DFT results

When Hf2SSe3 (P2/m) is calculated with MS-PBEl (remark: doubtful: it includes the strain energy of another functional's geometry), the formation enthalpy is -1.39 eV/atom.

When PdPt5AlIn (Immm) is calculated with SCAN+rVV10, the formation enthalpy is -0.62 eV/atom.

When Zr2Nb2C3 (C2/m) is calculated with PBEsol, the formation enthalpy is -0.81 eV/atom.

We ran r2SCAN+D3(BJ)-ATM+SOC on Hf5PtZn4 (P4/mmm) (remark: doubtful: it includes the strain energy of another functional's geometry) and found that its formation enthalpy is -0.39 eV/atom.

When Ag2F5 (C2/c) is calculated with rev-vdW-DF2 (remark: doubtful: it includes the strain energy of another functional's geometry), the formation enthalpy is -1.06 eV/atom.

We ran HSE06 on Ti2Ta2C3 (C2/m) (remark: doubtful: it includes the strain energy of another functional's geometry) and found that its formation enthalpy is -0.94 eV/atom.

When CsNaPo (P4/nmm) is calculated with LDA, the formation enthalpy is -1.02 eV/atom.

We ran LDA on W3Pt (Pm-3n) (remark: doubtful: it includes the strain energy of another functional's geometry) and found that its formation enthalpy is -0.01 eV/atom.

When Hf3Zr6N (Cmc21) is calculated with optB88-vdW (remark: doubtful: it includes the strain energy of another functional's geometry), the formation enthalpy is -0.46 eV/atom.

When Hf2Sn (I4/mmm) is calculated with PET-OMAD-S (machine-learned potential), the formation enthalpy is -0.37 eV/atom.

When Ir2Al8Ge (C2/m) is calculated with r2SCAN+SOC (remark: doubtful: it includes the strain energy of another functional's geometry), the formation enthalpy is -0.48 eV/atom.

When SrLaAgS2Te (Cmcm) is calculated with r2SCAN, the formation enthalpy is -1.74 eV/atom.

We ran MACE-MPA-0 (machine-learned potential) on MnFe2PtNi4 (Amm2) and found that its formation enthalpy is -0.09 eV/atom.

When Zr3TiN4 (I4/mmm) is calculated with r2SCAN, the formation enthalpy is -1.90 eV/atom.

When LaNiGe (P63/mmc) is calculated with HSE06 (remark: doubtful: it includes the strain energy of another functional's geometry), the formation enthalpy is -0.76 eV/atom.

When ZrCu3 (P63/mmc) is calculated with r2SCAN+SOC, the formation enthalpy is -0.08 eV/atom.

When Na3GaH6 (Fm-3m) is calculated with SG4, the formation enthalpy is 0.02 eV/atom.

When Cs2ZnSnTe4 (I-42m) is calculated with GAM, the formation enthalpy is -0.57 eV/atom.

When Ca3Ga2Ge2 (Immm) is calculated with HSE06 (remark: doubtful: it includes the strain energy of another functional's geometry), the formation enthalpy is -0.63 eV/atom.

When Ba3Sr3Ta2N6 (Pm) is calculated with LAK (remark: doubtful: it includes the strain energy of another functional's geometry), the formation enthalpy is -1.02 eV/atom.

We ran HSE06 on Ca2NbN3 (C2/c) and found that its formation enthalpy is -1.28 eV/atom.

When Ni2CuTe6 (C2/m) is calculated with MACE-MPA-0 (machine-learned potential) (remark: doubtful: it includes the strain energy of another functional's geometry), the formation enthalpy is -0.17 eV/atom.

When SrNi4Cu8 (I4/mmm) is calculated with HSE06, the formation enthalpy is 0.04 eV/atom.

We ran LDA on CaCu2Al (P63/mmc) (remark: doubtful: it includes the strain energy of another functional's geometry) and found that its formation enthalpy is -0.22 eV/atom.

We ran PET-OMat-S (machine-learned potential) on FePd2Se2 (Ibam) and found that its formation enthalpy is -0.26 eV/atom.

We ran PET-OMat-S (machine-learned potential) on Li2Ba2SbBi (P-6m2) and found that its formation enthalpy is -0.88 eV/atom.

When LaZn2In (Pmma) is calculated with SevenNet-l3i5 (machine-learned potential), the formation enthalpy is -0.42 eV/atom.

We ran optB88-vdW on SrMg2O3 (Immm) (remark: doubtful: it includes the strain energy of another functional's geometry) and found that its formation enthalpy is -3.07 eV/atom.

When YbHg3 (P63/mmc) is calculated with PBEsol (remark: doubtful: two programs disagree under PBEsol), the formation enthalpy is -0.56 eV/atom.

We ran LDA on MnIrCoAl (F-43m) (remark: doubtful: it includes the strain energy of another functional's geometry) and found that its formation enthalpy is -0.38 eV/atom.

We ran r2SCAN on Hf4Zr3Ti3CuRh (R3m) and found that its formation enthalpy is -0.09 eV/atom.

When CaZrAs2O8 (C2/m) is calculated with LDA (remark: doubtful: it includes the strain energy of another functional's geometry), the formation enthalpy is -2.34 eV/atom.